We ran PBEsol on Al_Pb in PbCdTe2 in R-3m, No. 166 (14.3% Al) and found that its unit-cell edge length a is 4.365 Å, its unit-cell parameter c is 21.23 Å, its mean dopant–neighbour distance over the 6 closest atoms is 2.896 Å and its lattice volume change on a per-atom basis is -2.172 %.
We ran r²SCAN on Hg substituting for Al (site 2 of 2) in ScInAl2S6 in R3 (12.5% Hg) and found that its unit-cell edge length a is 6.342 Å, its unit-cell parameter c is 17.05 Å, its mean dopant–neighbour distance over the 6 closest atoms is 2.670 Å and its lattice volume change on a per-atom basis is 1.993 %.
We ran PBE on Sb_Sn in inverse spinel Zn2SnO4 in Imma, No. 74 (1 in 4) and found that its unit-cell edge length a is 6.125 Å, its unit-cell edge length b is 6.353 Å, its unit-cell parameter c is 8.843 Å, its mean dopant–neighbour distance over the 6 closest atoms is 2.078 Å and its lattice volume change on a per-atom basis is 1.271 %.
When NaMoSO in R3m, No. 160 is calculated with PBEsol, the unit-cell edge length a is 3.053 Å, the unit-cell parameter c is 19.88 Å, the density ρ is 5.184 g/cc, the nearest-neighbor distance averaged over all atoms is 2.266 Å and the shortest interatomic distance is 2.212 Å.
When purple plague (AuAl2) in Fm-3m, No. 225 is calculated with r²SCAN, the unit-cell edge length a is 6.006 Å, the density ρ is 7.693 g/cc, the nearest-neighbor distance averaged over all atoms is 2.601 Å and the Al–neighbour distance averaged over the 4 closest atoms is 2.601 Å. Experimentally, it has a = 6 Å (face-centred cubic) and a density of 7.71 g/cm³ (fcc, X-ray density from lattice constant).
We ran PBEsol on Al_Li (next to 4 Ag and 4 Li) in Li4Ag2PbBi in R3m, No. 160 (1 in 16) and found that its unit-cell edge length a is 4.720 Å, its unit-cell parameter c is 23.29 Å, its mean dopant–neighbour distance over the 8 closest atoms is 2.856 Å and its lattice volume change on a per-atom basis is 0.744 %.
We ran PBEsol on ScInAlN3 in P3m1, No. 156 and found that its unit-cell edge length a is 3.119 Å, its unit-cell parameter c is 7.600 Å, its density ρ is 5.933 g/cc, its nearest-neighbor distance averaged over all atoms is 2.169 Å and its shortest interatomic distance is 2.108 Å.
We ran PBEsol on Mo_Ti in Ti2NbCN2 in Immm, No. 71 (25% Mo) and found that its unit-cell edge length a is 3.036 Å, its unit-cell edge length b is 4.295 Å, its unit-cell parameter c is 9.187 Å, its mean dopant–neighbour distance over the 6 closest atoms is 2.173 Å and its lattice volume change on a per-atom basis is 0.785 %.